Calculated properties

We ran DD-RSH-CAM on interstitial K in ZnTe [F-43m] and found that its shortest K–Zn bond length, q = +1 is 2.87 angstrom.